DFT results

When a Cl–H defect pair (Cl_S–H_i) in molybdenite (molybdenum(IV) sulfide) (#194) (2H phase, experimental lattice parameters, 0 charge state, Cs symmetry) is calculated with HSE, the bond length H-Mo (at the defect) is 1.611 Å.